DFT results

PBEsol+DMFT gives rhombohedral Co3Ni in No. 166 ((0001) plane strained biaxially by -3%) a highest long-lived on-site d-electron moment in the paramagnetic (PM) phase of 0.636 μ_B, an instantaneous d-shell moment (maximum over sites) of 1.572 μ_B and a m*/m_band of 1.931.
PBEsol+DMFT gives orthorhombic MnFe3Co2Pt4 in No. 25 a highest long-lived on-site d-electron moment in the paramagnetic (PM) phase of 3.393 μ_B and an instantaneous d-shell moment (maximum over sites) of 3.604 μ_B.
PBEsol+DMFT predicts that tetragonal CuBeSe2 in No. 122 has a highest long-lived on-site d-electron moment in the paramagnetic (PM) phase of 0.011 μ_B, an instantaneous d-shell moment (maximum over sites) of 0.302 μ_B and a m*/m_band of 1.002.
PBEsol+DMFT gives Y2FeC in Immm (+1% biaxial strain in the (001) plane) a highest long-lived on-site d-electron moment in the paramagnetic (PM) phase of 0.742 μ_B, an instantaneous d-shell moment (maximum over sites) of 1.906 μ_B and a m*/m_band of 1.714.
PBEsol+DMFT gives Fe5Ga2Ge in I4/mmm a highest long-lived on-site d-electron moment in the paramagnetic (PM) phase of 2.216 μ_B and an instantaneous d-shell moment (maximum over sites) of 2.529 μ_B.
PBEsol+DMFT predicts that tetragonal Nb6ON5 in No. 139 has a highest long-lived on-site d-electron moment in the paramagnetic (PM) phase of 0.107 μ_B, an instantaneous d-shell moment (maximum over sites) of 1.620 μ_B and a m*/m_band of 1.103.
PBEsol+DMFT predicts that tetragonal Cr4AlGa in No. 129 has a highest long-lived on-site d-electron moment in the paramagnetic (PM) phase of 0.304 μ_B, an instantaneous d-shell moment (maximum over sites) of 1.967 μ_B and a m*/m_band of 1.343.
PBEsol+DMFT gives tetragonal SrPdNiBiSb in No. 129 a highest long-lived on-site d-electron moment in the paramagnetic (PM) phase of 0.087 μ_B, an instantaneous d-shell moment (maximum over sites) of 0.958 μ_B and a m*/m_band of 1.178.
PBEsol+DMFT gives LaRu3B2 in P6/mmm a highest long-lived on-site d-electron moment in the paramagnetic (PM) phase of 0.118 μ_B, an instantaneous d-shell moment (maximum over sites) of 1.513 μ_B and a m*/m_band of 1.191.
PBEsol+DMFT predicts that monoclinic Fe2Pt2PdNi2 in No. 12 (uniaxially strained by +0.5% along [001]) has a highest long-lived on-site d-electron moment in the paramagnetic (PM) phase of 2.573 μ_B and an instantaneous d-shell moment (maximum over sites) of 2.805 μ_B.
PBEsol+DMFT predicts that orthorhombic MoIr2Co in No. 63 has a highest long-lived on-site d-electron moment in the paramagnetic (PM) phase of 0.266 μ_B, an instantaneous d-shell moment (maximum over sites) of 1.753 μ_B and a m*/m_band of 1.241.
PBEsol+DMFT gives rhombohedral manganese ditelluride in No. 166 ((0001) plane strained biaxially by -2.4%) a highest long-lived on-site d-electron moment in the paramagnetic (PM) phase of 2.965 μ_B and an instantaneous d-shell moment (maximum over sites) of 3.228 μ_B.
PBEsol+DMFT predicts that L10 MnGa in P4/mmm (+3% uniaxial strain along [110], other dimensions held) (remark: not the ground state) has a highest long-lived on-site d-electron moment in the paramagnetic (PM) phase of 2.515 μ_B and an instantaneous d-shell moment (maximum over sites) of 2.944 μ_B.
PBEsol+DMFT gives hexagonal CaPdO3 in No. 194 (external pressure of 8 GPa) a highest long-lived on-site d-electron moment in the paramagnetic (PM) phase of 0.000 μ_B and an instantaneous d-shell moment (maximum over sites) of 1.102 μ_B.
PBEsol+DMFT gives orthorhombic Co4CP in No. 70 a highest long-lived on-site d-electron moment in the paramagnetic (PM) phase of 0.159 μ_B, an instantaneous d-shell moment (maximum over sites) of 1.412 μ_B and a m*/m_band of 1.428.
PBEsol+DMFT gives karelianite (vanadium sesquioxide) ((11-20) plane strained biaxially by -1%) a highest long-lived on-site d-electron moment in the paramagnetic (PM) phase of 1.644 μ_B, an instantaneous d-shell moment (maximum over sites) of 2.065 μ_B and a m*/m_band of 4.924.
PBEsol+DMFT gives tetragonal FeGa5 in No. 140 a highest long-lived on-site d-electron moment in the paramagnetic (PM) phase of 0.712 μ_B, an instantaneous d-shell moment (maximum over sites) of 1.821 μ_B and a m*/m_band of 1.535.
PBEsol+DMFT gives orthorhombic CuCoSnSe4 in No. 74 a highest long-lived on-site d-electron moment in the paramagnetic (PM) phase of 0.134 μ_B and an instantaneous d-shell moment (maximum over sites) of 1.345 μ_B.
PBEsol+DMFT gives La3Ni2 in I4/mmm a highest long-lived on-site d-electron moment in the paramagnetic (PM) phase of 0.091 μ_B, an instantaneous d-shell moment (maximum over sites) of 1.021 μ_B and a m*/m_band of 1.136.
PBEsol+DMFT gives triclinic Zr3VSi4C8 in No. 1 a highest long-lived on-site d-electron moment in the paramagnetic (PM) phase of 0.132 μ_B, an instantaneous d-shell moment (maximum over sites) of 1.714 μ_B and a m*/m_band of 1.062.
PBEsol+DMFT predicts that orthorhombic RuPd4NiSi3 in No. 38 has a highest long-lived on-site d-electron moment in the paramagnetic (PM) phase of 0.211 μ_B, an instantaneous d-shell moment (maximum over sites) of 1.448 μ_B and a m*/m_band of 1.143.
PBEsol+DMFT gives monoclinic VHfS2Se2 in No. 12 a highest long-lived on-site d-electron moment in the paramagnetic (PM) phase of 0.989 μ_B, an instantaneous d-shell moment (maximum over sites) of 1.971 μ_B and a m*/m_band of 1.887.
PBEsol+DMFT predicts that tetragonal Cu6Fe2GeS8 in No. 115 (remark: not the ground state) has a highest long-lived on-site d-electron moment in the paramagnetic (PM) phase of 2.773 μ_B and an instantaneous d-shell moment (maximum over sites) of 2.958 μ_B.
PBEsol+DMFT gives CrMnSb2O8 in Cmmm (+0.75% shear strain between [010] and [100]) a highest long-lived on-site d-electron moment in the paramagnetic (PM) phase of 3.881 μ_B and an instantaneous d-shell moment (maximum over sites) of 3.953 μ_B.